| Formula | Space group | Method | Result |
|---|---|---|---|
| AuAg3Ca3 | R-3, #148 | r2SCAN | electrons per atom (filled shells, Ag 4d) 9.9; band centre from the Fermi level (filled shells, Ag 4d) -5.02 eV; electrons per atom (filled shells, Au 5d) 9.8; band centre from the Fermi level (filled shells, Au 5d) -4.84 eV |
| In4Ca5Ge | P4/mmm, #123 | r2SCAN | electrons per atom (filled shells, In 5s) 1.6; band centre from the Fermi level (filled shells, In 5s) -5.31 eV; electrons per atom (filled shells, In 5p) 2.7; band centre from the Fermi level (filled shells, In 5p) -1.62 eV; electrons per atom (filled shells, Ge 4s) 1.8; band centre from the Fermi level (filled shells, Ge 4s) -8.15 eV |
| Sn13Ru2 | P-1, #2 | r2SCAN | electrons per atom (filled shells, Ru 4d) 7.6; band centre from the Fermi level (filled shells, Ru 4d) -2.44 eV; electrons per atom (filled shells, Sn 5s) 1.5; band centre from the Fermi level (filled shells, Sn 5s) -7.10 eV; electrons per atom (filled shells, Sn 5p) 2.4; band centre from the Fermi level (filled shells, Sn 5p) -3.44 eV |
| Pd3SbP | P21/c, #14 | r2SCAN | electrons per atom (filled shells, P 3p) 3.5; band centre from the Fermi level (filled shells, P 3p) -5.18 eV |
| RhCoTiHf | F-43m, #216 | r2SCAN | electrons per atom (filled shells, Rh 4d) 8.2; band centre from the Fermi level (filled shells, Rh 4d) -3.74 eV |
| RhNiBi2O6 | P21/c, #14 | r2SCAN+U | electrons per atom (filled shells, Bi 6s) 1.8; band centre from the Fermi level (filled shells, Bi 6s) -8.96 eV; electrons per atom (filled shells, Bi 6p) 1.3; band centre from the Fermi level (filled shells, Bi 6p) -4.67 eV; electrons per atom (filled shells, Ni 3d) 8.2; band centre from the Fermi level (filled shells, Ni 3d) -3.77 eV |
| Cs2ZnBr4 | Pnma | r2SCAN+rVV10 | electrons per atom (filled shells, Cs 5p) 6.0; band centre from the valence band top (filled shells, Cs 5p) -6.61 eV; electrons per atom (filled shells, Zn 3d) 10; band centre from the valence band top (filled shells, Zn 3d) -5.26 eV; electrons per atom (filled shells, Br 4p) 5.7; band centre from the valence band top (filled shells, Br 4p) -1.06 eV |
| La2NBr2F | Ibam | r2SCAN | electrons per atom (filled shells, Br 4p) 5.4; band centre from the valence band top (filled shells, Br 4p) -2.52 eV; electrons per atom (filled shells, F 2p) 5.5; band centre from the valence band top (filled shells, F 2p) -5.24 eV |
| AuSc3Si3 | Pnma, #62 | r2SCAN | electrons per atom (filled shells, Sc 3d) 2.0; band centre from the Fermi level (filled shells, Sc 3d) -2.11 eV; electrons per atom (filled shells, Au 5d) 9.5; band centre from the Fermi level (filled shells, Au 5d) -6.10 eV; electrons per atom (filled shells, Si 3p) 3.2; band centre from the Fermi level (filled shells, Si 3p) -3.68 eV |
| CuAc4LiO8 | Cmmm, #65 | r2SCAN | electrons per atom (filled shells, Cu 3d) 9.1; band centre from the valence band top (filled shells, Cu 3d) -3.40 eV; electrons per atom (filled shells, Ac 6d) 1.1; band centre from the valence band top (filled shells, Ac 6d) -1.90 eV; electrons per atom (filled shells, Ac 5f) 0.4; band centre from the valence band top (filled shells, Ac 5f) -1.34 eV |
| Fe2AgS3 | P21/c, #14 | r2SCAN | electrons per atom (filled shells, Ag 4d) 9.8; band centre from the valence band top (filled shells, Ag 4d) -3.36 eV; electrons per atom (filled shells, Fe 3d) 6.3; band centre from the valence band top (filled shells, Fe 3d) -3.32 eV; electrons per atom (filled shells, S 3p) 4.9; band centre from the valence band top (filled shells, S 3p) -3.41 eV |
| SrTlRbCl6 | P-31c, #163 | r2SCAN+rVV10 | electrons per atom (filled shells, Rb 4p) 6.0; band centre from the valence band top (filled shells, Rb 4p) -7.97 eV; electrons per atom (filled shells, Tl 6s) 1.0; band centre from the valence band top (filled shells, Tl 6s) -5.21 eV; electrons per atom (filled shells, Tl 6p) 1.3; electrons per atom (filled shells, Cl 3p) 5.6 |